DFT results

ZnAt2 [I-42d] | HSE06 | ΔHf -0.92 eV per atom
Li3NbS2Se2 [Cmm2] | r²SCAN | ΔHf -1.26 eV per atom
intermetallic Y3Co7Ir2 [R-3m] | BEEF-vdW (remark: doubtful: it includes the strain energy of another functional's geometry) | ΔHf -0.18 eV per atom
Ba6Re2N6O [R-3] | LDA (remark: doubtful: it includes the strain energy of another functional's geometry) | ΔHf -1.18 eV per atom
strontium magnesium phosphide SrMg2P2 [I4/mmm] | PBEsol | ΔHf -0.85 eV per atom
intermetallic Ru5Mn3 [I4/mmm] | MS-B86bl (remark: not the ground state; doubtful: it includes the strain energy of another functional's geometry) | ΔHf 0.09 eV per atom
Au2AlBO4 [I-4] | r²SCAN | ΔHf -1.55 eV per atom
intermetallic MgLaNi2In2 [P-3m1] | HSE06 (remark: doubtful: it includes the strain energy of another functional's geometry) | ΔHf -0.35 eV per atom
Bi3SbTe6 [R3m] | SCAN+rVV10 (remark: doubtful: it includes the strain energy of another functional's geometry) | ΔHf -0.14 eV per atom
intermetallic ZnGaSnBi3 [Imm2] | r2SCAN+D3(BJ) | ΔHf 0.08 eV per atom
K2GaBSe4 [Ama2] | r²SCAN (remark: doubtful: it includes the strain energy of another functional's geometry) | ΔHf -0.86 eV per atom
PS2 [C2] | LAK (remark: doubtful: it includes the strain energy of another functional's geometry) | ΔHf -0.17 eV per atom
iron selenide Fe3Se4 [C2/m] | WC (remark: doubtful: it includes the strain energy of another functional's geometry) | ΔHf -0.30 eV per atom [experimental value: formation enthalpy -212.2 kJ/mol]
NbMoWPt2Si6 [P1], P1 atomic arrangement with 0% mixed pairs | optB88-vdW (remark: doubtful: it includes the strain energy of another functional's geometry) | ΔHf -0.15 eV per atom
intermetallic In2LaPt [Cmcm] | PET-MAD-S 1.6 (machine-learned potential) | ΔHf -0.90 eV per atom
intermetallic La4CuIn3 [P4/mmm] | PET-OMat-S (machine-learned potential) | ΔHf -0.42 eV per atom
silver zinc tin sulfide Ag2ZnSnS4 [I-42m] | PET-OMat-S (machine-learned potential) | ΔHf -0.39 eV per atom
intermetallic YHfPt2 [P4/mmm] | AM05 (remark: doubtful: it includes the strain energy of another functional's geometry) | ΔHf -1.07 eV per atom
IrCo6Ag5 [Cmmm] | SevenNet-l3i5 (machine-learned potential) | ΔHf 0.42 eV per atom
Cu2SiSeS2 [Cc] | PET-OMAD-S (machine-learned potential) | ΔHf -0.41 eV per atom
intermetallic MnRuNi2Al4 [P4/mmm] | HSE06 (remark: doubtful: it includes the strain energy of another functional's geometry) | ΔHf -0.60 eV per atom
MgZnO2 [R-3m] | MACE-MPA-0 (machine-learned potential) | ΔHf -2.13 eV per atom
Fe3CoSi4 [R3] | vdW-DF-cx (remark: doubtful: it includes the strain energy of another functional's geometry) | ΔHf -0.58 eV per atom
ScNi2B2C [I4/mmm] | PET-OMat-S (machine-learned potential) | ΔHf -0.49 eV per atom
Mg4SSe2Te [Aem2] | N12 | ΔHf -0.97 eV per atom
calcium aluminum chloride CaAlCl6 [Fm-3m] | PET-MAD-S 1.6 (machine-learned potential) | ΔHf -1.73 eV per atom
vanadium oxide VO [R-3m], C2/m symmetry prior to optimization | r²SCAN | ΔHf -1.84 eV per atom [experimental value: VO (Fm-3m): formation enthalpy -100 kcal/mol (298 K)]
manganese iron gallium carbide Mn6FeGaC2 [Fm-3m] | HSE06 (remark: doubtful: it includes the strain energy of another functional's geometry) | ΔHf 0.33 eV per atom
Ga8As7Sb [I-42m] | HSE06 (remark: doubtful: it includes the strain energy of another functional's geometry) | ΔHf -0.43 eV per atom
La4Sc3InO12 [P-1] | mBEEF (remark: doubtful: it includes the strain energy of another functional's geometry) | ΔHf -3.59 eV per atom
intermetallic HfNi2Zn [P4/mmm] | HSE06 | ΔHf -0.32 eV per atom
BaSrLi2S2F2 [P4mm] | SevenNet-0 (machine-learned potential) | ΔHf -2.47 eV per atom